{"formula": "CaTlBr₃", "sg": "P2₁/m", "case": "two-dimensional crystal, 2 layers", "xc": "r2SCAN meta-GGA", "mh* (harmonic average over directions) [mₑ]": 2.416}